Li8PbO6 (space group R-3), Sm on Pb's site
functional: HSE
remark: further charges may be stable; 4f levels left out
transition level above valence band (+1/0): 0.55 eV
transition level below conduction band (+1/0): 3.53 eV
transition level above valence band (0/-1): 0.79 eV
transition level below conduction band (0/-1): 3.30 eV

CsNa8B21O36 (space group I-4, #82), V_O defect, Wyckoff site 8g, x = 0.1, y = 0.79, z = 0.96
functional: r2SCAN with HSE06 band edges
remark: further charges may be stable
transition level above valence band (+2/0): 3.84 eV
transition level below conduction band (+2/0): 2.71 eV

CuNbS3 (space group Pnma), interstitial Nb
functional: r2SCAN with HSE06 band edges
remark: further charges may be stable
transition level above valence band (+5/+4): 0.25 eV
transition level below conduction band (+5/+4): 0.76 eV
transition level above valence band (+4/+3): 0.52 eV
transition level below conduction band (+4/+3): 0.49 eV

beta-HgS (space group F-43m), F on S's site
functional: HSE
transition level above valence band (+1/0): 0.39 eV
transition level below conduction band (+1/0): 0.00 eV

orthorhombic Y2TiO5, Cl_O defect, Wyckoff 4c, x = 0.49, y = 0.25, z = 0.11
functional: HSE
remark: further charges may be stable
transition level above valence band (+1/0): 4.42 eV
transition level below conduction band (+1/0): 0.77 eV

YAl3N4 (space group Cm, #8), Si_Al defect, at (0.24, 0, 0.89), Wyckoff 2a
functional: DD-RSH-CAM
transition level above valence band (+1/-1): 3.95 eV
transition level below conduction band (+1/-1): 0.35 eV

Ag2GaAlTe4 (space group I-4, #82), V_Ga defect
functional: r2SCAN+rVV10 with HSE06 band edges
remark: further charges may be stable
transition level above valence band (-2/-3): 1.13 eV
transition level below conduction band (-2/-3): 0.51 eV

BaMo4O8(PO4)2 (space group I-42m, #121), Ba_i defect
functional: r2SCAN with HSE06 band edges
remark: further charges may be stable
transition level above valence band (+2/+1): 2.20 eV
transition level below conduction band (+2/+1): 1.01 eV